Simulation summary

C on Hf's site near the interface of amorphous HfO2 on amorphous InGaZn4O7, 1.2 Å into the amorphous HfO2 from interface 1, at a site bonded to 5 O
functional: HISS
remark: one site in one model; includes a wider rearrangement of the stack; involves a charge at which the stack's own anions bond to each other; the same calculation in HSE06 missed its lab check
Fermi level above the amorphous InGaZn4O7 VBM at which charge states +2 and 0 have equal formation energy: 2.11 eV

O vacancy decorated with 2 F atoms near the amorphous Al2O3/amorphous InGaZn4O7 interface, within non-crystalline Al2O3, 1.9 Å from interface no. 1
functional: TASK
remark: one site in one model; one charge is only metastable; the glass itself may hold the carrier; involves a charge at which the stack's own anions bond to each other; the same calculation in HSE06 missed its lab check
Fermi level above the amorphous InGaZn4O7 VBM at which charge states +2 and +1 have equal formation energy: -0.80 eV